Computed values

r2SCAN meta-GGA predicts that V8NH2 (space group C2/m) has a G of 68 GPa and an elastic modulus (E) of 183 GPa.

r2SCAN meta-GGA predicts that BiCu3O6 (space group Cmmm) has a largest local moment of 0.87 Bohr magnetons, a Js of 0.42 T, a magnitude of the spin polarisation of the Fermi-level density of states of 96 % and a lowest energy among non-FM spin configurations, referenced to FM of 14 meV per magnetic atom.